crystal, method, min. d(Zn-C) (central atom–ligand) [Å], "d_max(Zn-C), center to ligand [Å]", partial charge on the central Zn from IAO population analysis [e], QTAIM charge on the central Zn [e]
gaseous Zn(allyl)Me, PBE0-D3(BJ), 1.926, 3.700, 1.18, 0.82